Computed values

Al4P3As [Cm], (010)-oriented surface, film 3.9 angstroms in thickness | DFT (PBE) (remark: doubtful: it includes the strain energy of another functional's geometry) | surface energy γ 0.69 J m-2
W2GeSi [P-6m2], (11-20)-oriented surface, film 7.8 angstroms in thickness | r2SCAN meta-GGA | surface energy γ 2.42 J m-2
CdHgSTe [P3m1], (11-20) surface, 8.7 Å film | r2SCAN+D3(BJ) (remark: doubtful: it includes the strain energy of another functional's geometry) | surface energy γ 0.24 J m-2
MgZnO2 (magnesium zinc oxide) [P3m1], (11-20)-oriented surface, film 8.2 angstroms in thickness | r2SCAN meta-GGA | surface energy γ 1.35 J m-2